{"compound": "Lu2ZrO5", "space_group": "Cmcm", "method": "r2SCAN meta-GGA", "lattice thermal conductivity along the a axis at 300 K from the Boltzmann transport equation with r2SCAN [W/m·K]": 12.77, "κ_lat,b (300 K, BTE, r2SCAN) [W/m·K]": 8.70, "r2SCAN BTE lattice thermal conductivity along c at 300 K [W/m·K]": 13.74, "phonon MFP at 50% of cumulative κ_L at 300 K from the Boltzmann transport equation with r2SCAN [nm]": 83.1, "average lattice thermal conductivity κ_L at 300 K without isotope scattering (Boltzmann transport equation, r2SCAN) [W/m·K]": 11.76, "four-phonon contribution to the total scattering rate of heat-carrying phonons at 300 K (BTE, r2SCAN) [%]": 5.8}
{"compound": "Cd₃InAlO₆", "space_group": "R3m, #160", "method": "r2SCAN meta-GGA", "lattice thermal conductivity along the a axis at 300 K from the Boltzmann transport equation with r2SCAN [W/m·K]": 8.84, "κ_lat,b (300 K, BTE, r2SCAN) [W/m·K]": 8.84, "r2SCAN BTE lattice thermal conductivity along c at 300 K [W/m·K]": 2.39, "phonon MFP at 50% of cumulative κ_L at 300 K from the Boltzmann transport equation with r2SCAN [nm]": 22.8, "average lattice thermal conductivity κ_L at 300 K without isotope scattering (Boltzmann transport equation, r2SCAN) [W/m·K]": 6.77, "four-phonon contribution to the total scattering rate of heat-carrying phonons at 300 K (BTE, r2SCAN) [%]": 11.0}
{"compound": "YAlO₃ perovskite", "method": "r2SCAN meta-GGA", "lattice thermal conductivity along the a axis at 300 K from the Boltzmann transport equation with r2SCAN [W/m·K]": 9.72, "κ_lat,b (300 K, BTE, r2SCAN) [W/m·K]": 12.24, "r2SCAN BTE lattice thermal conductivity along c at 300 K [W/m·K]": 11.85, "phonon MFP at 50% of cumulative κ_L at 300 K from the Boltzmann transport equation with r2SCAN [nm]": 81.2, "average lattice thermal conductivity κ_L at 300 K without isotope scattering (Boltzmann transport equation, r2SCAN) [W/m·K]": 11.30, "four-phonon contribution to the total scattering rate of heat-carrying phonons at 300 K (BTE, r2SCAN) [%]": 3.5, "experiment": "thermal conductivity = 11 W/(m K) (orthorhombic)"}
{"compound": "TiW₂O₈", "space_group": "C2/c, #15", "method": "r2SCAN meta-GGA", "lattice thermal conductivity along the a axis at 300 K from the Boltzmann transport equation with r2SCAN [W/m·K]": 2.66, "κ_lat,b (300 K, BTE, r2SCAN) [W/m·K]": 2.66, "r2SCAN BTE lattice thermal conductivity along c at 300 K [W/m·K]": 2.45, "phonon MFP at 50% of cumulative κ_L at 300 K from the Boltzmann transport equation with r2SCAN [nm]": 4.0, "average lattice thermal conductivity κ_L at 300 K without isotope scattering (Boltzmann transport equation, r2SCAN) [W/m·K]": 2.60, "four-phonon contribution to the total scattering rate of heat-carrying phonons at 300 K (BTE, r2SCAN) [%]": 5.5}
{"compound": "Mg2CdSe2S", "space_group": "Cmc21", "method": "r2SCAN meta-GGA", "lattice thermal conductivity along the a axis at 300 K from the Boltzmann transport equation with r2SCAN [W/m·K]": 6.07, "κ_lat,b (300 K, BTE, r2SCAN) [W/m·K]": 6.13, "r2SCAN BTE lattice thermal conductivity along c at 300 K [W/m·K]": 7.26, "phonon MFP at 50% of cumulative κ_L at 300 K from the Boltzmann transport equation with r2SCAN [nm]": 139.8, "average lattice thermal conductivity κ_L at 300 K without isotope scattering (Boltzmann transport equation, r2SCAN) [W/m·K]": 6.67, "four-phonon contribution to the total scattering rate of heat-carrying phonons at 300 K (BTE, r2SCAN) [%]": 13.1}
{"compound": "antiperovskite Sr3SbN", "space_group": "Pm-3m", "method": "r2SCAN+rVV10", "lattice thermal conductivity along the a axis at 300 K from the Boltzmann transport equation with r2SCAN [W/m·K]": 2.78, "κ_lat,b (300 K, BTE, r2SCAN) [W/m·K]": 2.78, "r2SCAN BTE lattice thermal conductivity along c at 300 K [W/m·K]": 2.78, "phonon MFP at 50% of cumulative κ_L at 300 K from the Boltzmann transport equation with r2SCAN [nm]": 4.7, "average lattice thermal conductivity κ_L at 300 K without isotope scattering (Boltzmann transport equation, r2SCAN) [W/m·K]": 2.79, "four-phonon contribution to the total scattering rate of heat-carrying phonons at 300 K (BTE, r2SCAN) [%]": 14.4}
{"compound": "CdGaON", "space_group": "Pca2₁, #29", "method": "r2SCAN meta-GGA", "lattice thermal conductivity along the a axis at 300 K from the Boltzmann transport equation with r2SCAN [W/m·K]": 13.14, "κ_lat,b (300 K, BTE, r2SCAN) [W/m·K]": 12.23, "r2SCAN BTE lattice thermal conductivity along c at 300 K [W/m·K]": 16.88, "phonon MFP at 50% of cumulative κ_L at 300 K from the Boltzmann transport equation with r2SCAN [nm]": 124.5, "average lattice thermal conductivity κ_L at 300 K without isotope scattering (Boltzmann transport equation, r2SCAN) [W/m·K]": 14.68, "four-phonon contribution to the total scattering rate of heat-carrying phonons at 300 K (BTE, r2SCAN) [%]": 6.9}
{"compound": "MgCdZn₂O₄", "space_group": "I4̄2m, #121", "method": "r2SCAN meta-GGA", "lattice thermal conductivity along the a axis at 300 K from the Boltzmann transport equation with r2SCAN [W/m·K]": 15.46, "κ_lat,b (300 K, BTE, r2SCAN) [W/m·K]": 15.46, "r2SCAN BTE lattice thermal conductivity along c at 300 K [W/m·K]": 11.83, "phonon MFP at 50% of cumulative κ_L at 300 K from the Boltzmann transport equation with r2SCAN [nm]": 116.4, "average lattice thermal conductivity κ_L at 300 K without isotope scattering (Boltzmann transport equation, r2SCAN) [W/m·K]": 14.91, "four-phonon contribution to the total scattering rate of heat-carrying phonons at 300 K (BTE, r2SCAN) [%]": 9.0}
{"compound": "orthorhombic ZnSiN₂", "method": "r2SCAN+rVV10", "lattice thermal conductivity along the a axis at 300 K from the Boltzmann transport equation with r2SCAN [W/m·K]": 53.16, "κ_lat,b (300 K, BTE, r2SCAN) [W/m·K]": 55.80, "r2SCAN BTE lattice thermal conductivity along c at 300 K [W/m·K]": 63.71, "phonon MFP at 50% of cumulative κ_L at 300 K from the Boltzmann transport equation with r2SCAN [nm]": 759.8, "average lattice thermal conductivity κ_L at 300 K without isotope scattering (Boltzmann transport equation, r2SCAN) [W/m·K]": 59.65, "four-phonon contribution to the total scattering rate of heat-carrying phonons at 300 K (BTE, r2SCAN) [%]": 3.6}
{"compound": "Ba₂MgAs₂", "space_group": "Ibam, #72", "method": "r2SCAN+rVV10", "lattice thermal conductivity along the a axis at 300 K from the Boltzmann transport equation with r2SCAN [W/m·K]": 1.44, "κ_lat,b (300 K, BTE, r2SCAN) [W/m·K]": 1.30, "r2SCAN BTE lattice thermal conductivity along c at 300 K [W/m·K]": 2.06, "phonon MFP at 50% of cumulative κ_L at 300 K from the Boltzmann transport equation with r2SCAN [nm]": 21.0, "average lattice thermal conductivity κ_L at 300 K without isotope scattering (Boltzmann transport equation, r2SCAN) [W/m·K]": 1.62, "four-phonon contribution to the total scattering rate of heat-carrying phonons at 300 K (BTE, r2SCAN) [%]": 7.5}
{"compound": "chalcopyrite BeGeP₂", "method": "r2SCAN meta-GGA", "lattice thermal conductivity along the a axis at 300 K from the Boltzmann transport equation with r2SCAN [W/m·K]": 66.38, "κ_lat,b (300 K, BTE, r2SCAN) [W/m·K]": 66.38, "r2SCAN BTE lattice thermal conductivity along c at 300 K [W/m·K]": 69.99, "phonon MFP at 50% of cumulative κ_L at 300 K from the Boltzmann transport equation with r2SCAN [nm]": 520.1, "average lattice thermal conductivity κ_L at 300 K without isotope scattering (Boltzmann transport equation, r2SCAN) [W/m·K]": 80.74, "four-phonon contribution to the total scattering rate of heat-carrying phonons at 300 K (BTE, r2SCAN) [%]": 5.4}
{"compound": "CaY₂Te₄", "space_group": "P2/m, #10", "method": "r2SCAN+rVV10", "lattice thermal conductivity along the a axis at 300 K from the Boltzmann transport equation with r2SCAN [W/m·K]": 3.84, "κ_lat,b (300 K, BTE, r2SCAN) [W/m·K]": 4.71, "r2SCAN BTE lattice thermal conductivity along c at 300 K [W/m·K]": 2.83, "phonon MFP at 50% of cumulative κ_L at 300 K from the Boltzmann transport equation with r2SCAN [nm]": 25.8, "average lattice thermal conductivity κ_L at 300 K without isotope scattering (Boltzmann transport equation, r2SCAN) [W/m·K]": 3.73, "four-phonon contribution to the total scattering rate of heat-carrying phonons at 300 K (BTE, r2SCAN) [%]": 7.0}